formula	case	functional	remark	result
AlN(0001), with three F for every four top Al atoms, after replacing 1.0 N per nm² by 3 F each	reaction N(surface) + 3/2 F2(g) → 3 F(surface) + 1/2 N2(g), 1.00 nm² cell	r²SCAN+rVV10	not checked against measurements; a rebuilt layer, which a real surface needn't reach; the polar slab has an unscreened field	integral reaction energy at this coverage, averaged from zero coverage -12.02 eV
diamond(111), with one H on each top C atom, after adsorbing 9.1 O per nm²	reaction 1/2 O2(g) → O(surface), surface unit cell of 0.88 nm²	rev-vdW-DF2//r²SCAN+rVV10	r2SCAN+rVV10 missed its lab check on metals	integral reaction energy at this coverage, averaged from zero coverage -1.82 eV; incremental reaction energy, averaged from 2.3 per nm² up to this coverage -1.87 eV
initially bare Nb(110), after adsorbing 9.8 H per nm²	reaction 1/2 H2(g) → H(surface), 0.92 nm² cell	RPBE//r²SCAN+rVV10	r2SCAN+rVV10 missed its lab check	integral reaction energy at this coverage, averaged from zero coverage -0.81 eV; incremental reaction energy, averaged from 6.5 per nm² up to this coverage -0.76 eV
Ge(110)-H surface with 1.5 nm⁻² of additional adsorbed H on top of one H per top Ge atom	reaction 1/2 H2(g) → H(surface), surface unit cell of 1.36 nm²	rev-vdW-DF2//r²SCAN+rVV10	r2SCAN+rVV10 missed its lab check on metals; a rebuilt layer, which a real surface needn't reach	integral reaction energy at this coverage, averaged from zero coverage 0.32 eV
initially unpassivated ZrN(100) with iodine adsorbed to an areal density of 4.8 atoms/nm²	reaction HI(g) → I(surface) + 1/2 H2(g), surface unit cell of 0.84 nm²	r²SCAN+rVV10	not checked against measurements	integral reaction energy at this coverage, averaged from zero coverage -2.46 eV
HCl-covered tetragonal SrTiO3(001), TiO2-terminated, at 0.8 HCl per nm², starting from the bare surface	reaction HCl(g) → HCl(surface, split or whole), surface unit cell of 1.21 nm²	RPBE//r²SCAN+rVV10	not checked against measurements	integral reaction energy at this coverage, averaged from zero coverage -1.38 eV
Rh(100) + 10.5 H/nm² (adsorbed on the bare surface)	reaction 1/2 H2(g) → H(surface), surface unit cell of 1.15 nm²	rev-vdW-DF2//r²SCAN+rVV10	r2SCAN+rVV10 missed its lab check; r2SCAN+rVV10's magnetism here may be an artefact	integral reaction energy at this coverage, averaged from zero coverage -0.50 eV; incremental reaction energy, averaged from 7.0 per nm² up to this coverage -0.48 eV
F-covered Si(111) at 5.2 F atoms/nm², starting from the clean (2×2) reconstruction with adatoms and rest atoms	reaction F(g) → F(surface), surface unit cell of 1.53 nm²	r²SCAN+rVV10	this method missed its lab check on metals; a rebuilt layer, which a real surface needn't reach	integral reaction energy at this coverage, averaged from zero coverage -5.65 eV